the aqueous cleavage of the Si-H bond of Si(SiH3)3-H (a cluster model of silicon) by water (helped by HF), 3 further explicit waters, etchant at 1 mol/L, associative path; ωB97M-V/C-PCM//B3LYP-D4 (remark: this method missed its lab check; in ωB97M-V/SMD it lies below a neighboring minimum, so is no barrier from that side); free energy of the Si–H cleavage/H-transfer transition state TS2 at 25 °C relative to the reactants at infinite separation 140.4 kJ/mol